BiAc₂Rb₃Se₆ (C2/m, #12) / r²SCAN+rVV10 / Rb 4p electron count per atom (filled states) 6.0 / DOS-weighted average of E − E_VBM over occupied Rb 4p states -10.06 eV / Bi 6s electron count per atom (filled states) 2.0 / DOS-weighted average of E − E_VBM over occupied Bi 6s states -9.46 eV / Bi 6p electron count per atom (filled states) 2.2 / Ac 6d electron count per atom (filled states) 1.8
In₃Pd₂Mg (Cmcm, #63) / r2SCAN meta-GGA / Pd 4d electron count per atom (filled states) 9.4 / occupied Pd 4d band center relative to the Fermi level -3.46 eV / In 5s electron count per atom (filled states) 1.1 / occupied In 5s band center relative to the Fermi level -5.88 eV / In 5p electron count per atom (filled states) 2.1 / occupied In 5p band center relative to the Fermi level -3.12 eV
ThLiKSe₃ (Cmcm, #63) / r²SCAN+rVV10 / K 3p electron count per atom (filled states) 6.0 / DOS-weighted average of E − E_VBM over occupied K 3p states -12.79 eV / Th 6d electron count per atom (filled states) 2.3 / Th 5f electron count per atom (filled states) 0.6 / DOS-weighted average of E − E_VBM over occupied Th 5f states -0.67 eV / Se 4p electron count per atom (filled states) 4.8
Ho5NiPb3 (P63/mcm) / r2SCAN meta-GGA / Ho 5d electron count per atom (filled states) 2.0 / occupied Ho 5d band center relative to the Fermi level -2.03 eV / Ni 3d electron count per atom (filled states) 8.9 / occupied Ni 3d band center relative to the Fermi level -2.11 eV / Pb 6s electron count per atom (filled states) 1.5 / occupied Pb 6s band center relative to the Fermi level -8.98 eV
BiInTi₄N₂ (P-6m2, #187) / r2SCAN meta-GGA / Bi 6s electron count per atom (filled states) 1.7 / occupied Bi 6s band center relative to the Fermi level -11.99 eV / Bi 6p electron count per atom (filled states) 3.3 / occupied Bi 6p band center relative to the Fermi level -3.96 eV / N 2p electron count per atom (filled states) 4.1 / occupied N 2p band center relative to the Fermi level -5.54 eV
La₈Sb₃Te₄S (R-3m, #166) / r²SCAN+rVV10 / La 5d electron count per atom (filled states) 2.1 / La 4f electron count per atom (filled states) 0.2 / occupied La 4f band center relative to the Fermi level -2.04 eV / Sb 5s electron count per atom (filled states) 1.5 / occupied Sb 5s band center relative to the Fermi level -9.31 eV / Sb 5p electron count per atom (filled states) 3.7
NiBi₂CaO₆ (P2₁/c, #14) / r²SCAN+U / O 2p electron count per atom (filled states) 5.0 / DOS-weighted average of E − E_VBM over occupied O 2p states -2.72 eV
Al₅Ni₂Y (Immm, #71) / r2SCAN meta-GGA / Y 4d electron count per atom (filled states) 2.1 / occupied Y 4d band center relative to the Fermi level -2.39 eV / Ni 3d electron count per atom (filled states) 8.9 / occupied Ni 3d band center relative to the Fermi level -2.46 eV / Al 3p electron count per atom (filled states) 2.3 / occupied Al 3p band center relative to the Fermi level -3.74 eV